organosilicate glass (SiCOH) with CH3/Si = 2/3 (Si$_{27}$C$_{18}$O$_{45}$H$_{54}$ model), reaction Si-O + H2S → Si-SH + H-O of one molecule with one Si-O bond, at one 1.64 Å bond picked for a low product, with the attacked Si bonded to 3 O and 1 C, and the leaving O to 2 Si at an angle of 134° to the bond, at the transition state
functional: r2SCAN+rVV10
remark: the glass is a bond-switching model
Bader charge of the attacked Si: 2.98 e
Bader charge of the leaving O: -1.54 e
Bader charge of the molecule's S: -0.52 e
Bader charge of the transferred H: 0.59 e

Ti(HCl)(NH)Cl$_2$* formation from Ti(NH$_2$)Cl$_3$* on N/Ti-terminated TiN(100)
functional: rev-vdW-DF2
N-H distance in the transition state (breaking bond): 2.45 Å
Cl-H distance in the transition state (forming bond): 1.30 Å
magnitude of the transition state's imaginary frequency (rigid slab): 190 cm-1
net Bader charge on the adsorbate in the transition state: -0.54 e
zero-point correction to the forward barrier: -0.18 eV